First-principles data

* amorphous SiO2 with 4.1 OH per nm², band of the N-C stretch of CH3 bonded to N (mixed with the N-C stretch of CH2 bonded to C and N; skeletal bend at Hf bonded to three N and O; the highest in wavenumber of 3 such; one mode per cell) at the reacting site after the step O-H* + Hf(NEtMe)4 → O-Hf(NEtMe)3* + HNEtMe, 1.5 nm² cell: rev-vdW-DF2 (remark: not checked against measurements; one small patch, and a learned potential made the glass; the product may have lower forms) infrared intensity (per cell, field normal to the surface) 16 km/mol
* Si(001)-2×1 surface without adsorbates, band of the bend of SiH bonded to three Si (the lower in wavenumber of 2 such; one mode per cell) at the reacting site after the step BH3(g) → BH2* + H* (at the two atoms of one dimer (bare Si and bare Si)), 2.4 nm² cell: r²SCAN+rVV10 (remark: not checked against measurements; this method's intensities are noisy on Si and Ge, and weak ones by twofold or more; the product may have lower forms) infrared intensity (per cell, field normal to the surface) 0.4 km/mol
* β-Si3N4(0001) with 6.0 NH2 and 6.0 NH per nm², band of the rock of NH2 bonded to Si (7 modes per cell) at the reacting site before the step N-H* + MoCl5 → N-MoCl4* + HCl, 1.5 nm² cell: r²SCAN+rVV10 (remark: not checked against measurements) infrared intensity (per cell, field normal to the surface) 7.7 km/mol
* F-covered amorphous HfO2 (6.7 F nm⁻²), band of the skeletal bend at Hf bonded to five F and O (mixed with the skeletal bend at Hf bonded to two F and four O; 2 modes per cell), 1.2 nm² cell: r²SCAN+rVV10 (remark: not checked against measurements; one small patch, and a learned potential made the glass; less sure, as it couples to atoms that were held) infrared intensity (per cell, field normal to the surface) 23 km/mol